intermetallic Sc<sub>2</sub>Fe<sub>3</sub>Ir [#194] by r²SCAN → formation energy per atom -0.44 eV/atom
Ba8In2Ga [C2/m] by GGA-PBEsol → formation energy per atom -0.27 eV/atom
YZr<sub>2</sub>N<sub>3</sub> (yttrium zirconium nitride) [#139] by r²SCAN → formation energy per atom -1.92 eV/atom
intermetallic Zr<sub>5</sub>Sn<sub>4</sub> [#193] by r2SCAN+rVV10 → formation energy per atom -0.69 eV/atom
NaBS<sub>2</sub> [#167] by r²SCAN → formation energy per atom -0.91 eV/atom
ordered Sc<sub>0.25</sub>Al<sub>0.75</sub>N [#8] by r²SCAN → formation energy per atom -1.61 eV/atom
CaAl<sub>2</sub>P<sub>2</sub> (calcium aluminum phosphide) [#194] by r²SCAN → formation energy per atom -0.89 eV/atom
TlZr3N [#221] by r²SCAN → formation energy per atom -0.85 eV/atom
ZrNb<sub>3</sub>N<sub>4</sub> (zirconium niobium nitride) [#221] by r²SCAN → formation energy per atom -1.31 eV/atom
Tl2GeS3 [P-1] by r²SCAN → formation energy per atom -0.51 eV/atom
Ho<sub>3</sub>CrO<sub>6</sub> (holmium chromium oxide) [#148] by r²SCAN → formation energy per atom -3.57 eV/atom
YNi<sub>4</sub>P<sub>2</sub> (yttrium nickel phosphide) [#136] by GGA-PBEsol → formation energy per atom -0.92 eV/atom
Ag<sub>2</sub>VO<sub>2</sub>(PO<sub>4</sub>) [#12] by r2SCAN+rVV10 → formation energy per atom -1.86 eV/atom
Cd2Zn [Fm-3m] by r²SCAN → formation energy per atom 0.06 eV/atom
Sm2MgS4 [Fd-3m] by r2SCAN+rVV10 → formation energy per atom -2.13 eV/atom
Sc4Os7Ge6 [Im-3m] by GGA-PBEsol → formation energy per atom -0.47 eV/atom
Pb<sub>2</sub>Bi<sub>2</sub>Te<sub>5</sub> (lead bismuth telluride) [#164] by r2SCAN+rVV10 → formation energy per atom -0.30 eV/atom; vs measured: formation enthalpy -225 kJ/mol
beta-MnS [F-43m] by r2SCAN+rVV10 → formation energy per atom -1.11 eV/atom; vs measured: formation enthalpy -47.6 kcal/mol (β, sphalerite, 298 K)
CaCu<sub>2</sub>O<sub>4</sub> (calcium copper oxide) [#88] by r2SCAN+rVV10 → formation energy per atom -1.55 eV/atom
AgTiF6 [P-1] by r2SCAN+U → formation energy per atom -2.75 eV/atom
orthorhombic LaGaO<sub>3</sub> by r2SCAN+rVV10 → formation energy per atom -3.04 eV/atom
brownmillerite Ba<sub>2</sub>In<sub>2</sub>O<sub>5</sub> by r2SCAN+rVV10 → formation energy per atom -2.38 eV/atom
monoclinic ScOF [#14] by PBE0 → formation energy per atom -3.96 eV/atom
CdV2O6 [Pbcn] by HSEsol → formation energy per atom -2.17 eV/atom